Simulation summary

With DFT-PBEsol, we obtain for the Cs2PdF6(110) surface (Fm-3m) (6.3 Å thick) a calculated minimum direct band gap of 2.316 eV.

Calculations on the (010) surface of MgCd2C3N6 (C2/m) (15.5 Å film) with r²SCAN+rVV10 yield a calculated minimum direct band gap of 2.683 eV.